DFT results

Compound, Symmetry, System, Theory, Remark, Result
InAuNiSn, P3m1, -0.75% biaxial strain in the (11-20) plane, HSE06, -, "density of states within about 0.2 eV of the Fermi energy 0.384 states/eV per atom; average band velocity magnitude at EF 9.972 10⁵ m/s; average in-plane normal stress (+ tensile, − compressive) -1.268 GPa"
molybdenum mononitride, P63/mmc, +1% uniaxial strain along [0001], r2SCAN+D3(BJ), -, density of states within about 0.2 eV of the Fermi energy 0.348 states/eV per atom; strain energy 2.014 meV/atom; uniaxial tensile stress (negative in compression) 6.610 GPa
ScCo2In, Fm-3m, -, OFR2, -, density of states within about 0.2 eV of the Fermi energy 0.382 states/eV per atom; average band velocity magnitude at EF 2.773 10⁵ m/s
AuPd2In, I4/mmm, -, HSE06, -, density of states within about 0.2 eV of the Fermi energy 0.216 states/eV per atom
Mn4ZnAl, Cmmm, -, PBEsol, -, density of states within about 0.2 eV of the Fermi energy 0.773 states/eV per atom; Hill shear modulus 126.6 GPa; E_VRH 318.6 GPa; Poisson's ratio (Hill) 0.259; polycrystalline P-wave velocity 7.113 km/s; polycrystalline transverse sound velocity 4.059 km/s
CsCl-type PdIn, -, +2.25% uniaxial strain along [111], SOGGA, -, density of states within about 0.2 eV of the Fermi energy 0.340 states/eV per atom; average band velocity magnitude at EF 10.21 10⁵ m/s; strain energy 3.941 meV/atom; uniaxial tensile stress (negative in compression) 3.519 GPa
Hf5Ga2C3, R-3m, -, TASK, -, density of states within about 0.2 eV of the Fermi energy 0.200 states/eV per atom
Ti3Cu, Pm-3n, -, HSE06, -, density of states within about 0.2 eV of the Fermi energy 0.557 states/eV per atom
RhPdCu6, P4/mmm, on the lattice of RhNiCu6, PBEsol, doubtful, density of states within about 0.2 eV of the Fermi energy 0.663 states/eV per atom
CaLiAl, P-62m, -, rev-vdW-DF2, doubtful, density of states within about 0.2 eV of the Fermi energy 1.004 states/eV per atom
ZrV3CN3, Amm2, -, PBEsol, -, density of states within about 0.2 eV of the Fermi energy 0.471 states/eV per atom
YAl2Si2, C2/m, -, PBEsol, -, density of states within about 0.2 eV of the Fermi energy 0.574 states/eV per atom; ħω_p (directional average) 6.446 eV; direction-averaged ρλ 8.726 10⁻¹⁶ Ω m²
Mn2FeGa, P4/mmm, -, LDA (VWN), -, density of states within about 0.2 eV of the Fermi energy 0.857 states/eV per atom; average band velocity magnitude at EF 2.494 10⁵ m/s; spin polarization P close to the Fermi level 7.51 %; highest spin magnetic moment among all atomic sites 1.803 Bohr magnetons
Au3Pt, I4/mmm, -, WC, -, density of states within about 0.2 eV of the Fermi energy 0.337 states/eV per atom; average band velocity magnitude at EF 8.673 10⁵ m/s
CoIrGe2, Pmn21, -2% uniaxial strain along [010], r2SCAN, -, density of states within about 0.2 eV of the Fermi energy 0.695 states/eV per atom; strain energy 3.201 meV/atom; uniaxial tensile stress (negative in compression) -3.608 GPa
Cu2Sn3, P-3m1, -, LDA, -, density of states within about 0.2 eV of the Fermi energy 0.404 states/eV per atom
C54-titanium disilicide, -, "+2.4% uniaxial strain along [001], other dimensions held", LDA, -, density of states within about 0.2 eV of the Fermi energy 0.396 states/eV per atom
TiO, P-62m, +4.5% biaxial strain in the (0001) plane, PBEsol, -, "density of states within about 0.2 eV of the Fermi energy 0.153 states/eV per atom; strain energy 55.74 meV/atom; average in-plane normal stress (+ tensile, − compressive) 18.86 GPa"
Ba2CoGa, R3m, -, PBEsol+SOC, -, density of states within about 0.2 eV of the Fermi energy 1.216 states/eV per atom
CoMn3Ni4, P4/mmm, -, OFR2, not the ground state, density of states within about 0.2 eV of the Fermi energy 1.081 states/eV per atom; spin polarization P close to the Fermi level 22.94 %; highest spin magnetic moment among all atomic sites 1.908 Bohr magnetons
ScAgZn2, Fm-3m, -, HSEsol+SOC, -, density of states within about 0.2 eV of the Fermi energy 0.316 states/eV per atom; average band velocity magnitude at EF 7.003 10⁵ m/s
sodium ozonide, P21, at 10 GPa, optB88-vdW, "doubtful: the cells may differ in a second way, such as a distortion that only some of them made, so their differences needn't come from the stated change", density of states within about 0.2 eV of the Fermi energy 0.593 states/eV per atom
NbMn, Pm-3m, -, LDA, -, density of states within about 0.2 eV of the Fermi energy 0.344 states/eV per atom; average band velocity magnitude at EF 6.450 10⁵ m/s; Hill shear modulus 96.57 GPa; E_VRH 257.3 GPa; elastic stiffness c11 478.4 GPa; elastic stiffness c12 143.8 GPa
Mg2NiAu, Fm-3m, -, PBEsol, -, density of states within about 0.2 eV of the Fermi energy 0.422 states/eV per atom; average band velocity magnitude at EF 8.143 10⁵ m/s; Hill shear modulus 27.84 GPa; E_VRH 76.18 GPa; elastic stiffness c11 103.6 GPa; elastic stiffness c12 92.53 GPa